{"compound": "Al4 Ga1 P5", "space_group": "No. 44", "system": "+1% uniaxial strain along [010], other dimensions held", "method": "PBE0@PBE", "calculated energy band gap [eV]": 2.89}